Sr<sub>3</sub>BiRhO<sub>6</sub> in #167 was studied in r2SCAN shifted to the HSE06 gap, where its refractive index at 589 nm (E ⊥ c) equals 2.29 and its n<sub>c</sub>(589 nm) equals 2.55.
Within r2SCAN+rVV10 shifted to the HSE06 gap, TmBiCl<sub>6</sub> in #5 is found to have a refractive index along c* at a wavelength of 589 nm of 1.92, a refractive index along the a axis at 589 nm of 1.98 and a n (E ∥ b, λ = 589 nm) of 1.99.
FrAsSe3 in P21 was studied in r2SCAN+rVV10 shifted to the HSE06 gap, where its n (E ∥ b, λ = 589 nm) equals 2.61, its RI at 589 nm (22° from the c axis) equals 2.83 and its refractive index at 589 nm in a direction 32° from the a axis equals 3.30.
Within r2SCAN+U+rVV10 shifted to the HSE06 gap, HgNiCl<sub>5</sub> in #15 is found to have a RI at 589 nm (45° from the c axis) of 1.93, a n (E ∥ b, λ = 589 nm) of 2.36 and a refractive index at 589 nm in a direction 26° from the a axis of 2.49.